DFT results

compound	space group	system	functional	result
monoclinic Sc2Si2O7	P21/c, No. 14	(102) slab	r²SCAN	surface energy γ 1.1 J/m^2
monoclinic Ta2VSe2S4	Cm, No. 8	-	r2SCAN+rVV10	maximum magnetic moment on an individual atom 1.45 μB; μ0M 0.00 T; FM stabilisation energy against the most favourable competing order -33 meV per magnetic atom
rhombohedral ZnAlSbTe	R3m, No. 160	-	G0W0@r2SCAN (with r2SCAN's spin-orbit coupling added)	calculated lowest direct energy gap at the G0W0 level including spin–orbit interaction 2.06 eV; calculated difference between the direct and fundamental band gaps (G0W0+SOC) 0.00 eV
hexagonal Hf2Ge	P-62m, No. 189	-	r²SCAN	rigidity modulus 85 GPa; tensile modulus 212 GPa